Calculated properties

revTPSS gives hexagonal intermetallic Au₂Al (space group P6₃/mmc) a calculated energy band gap of 0.0 eV. When Au2Al (phase not stated) is measured, the band gap is 0 eV (metallic, no gap).
HSE06@PBE gives orthorhombic zinc tin nitride (space group Pna2₁) a calculated energy band gap of 1.3 eV.